Calculations on an O atom (bonded to 2 In, 1 Ga and 1 Zn; 3.86 Å from the defect) at interstitial H (charge +1; as a hydroxyl; nearest metals Zn at 2.3 Å, In at 2.5 Å, Zn at 2.8 Å, In at 2.9 Å and Zn at 3.1 Å) in a-InGaZnO₄ (cooling rate 270 K/ps) with r2SCAN (remark: such values missed their lab check; a learned potential made the glass) yield a nuclear quadrupole coupling constant C_Q of ¹⁷O of 2.92 MHz and a quadrupolar asymmetry parameter ηQ of 0.26.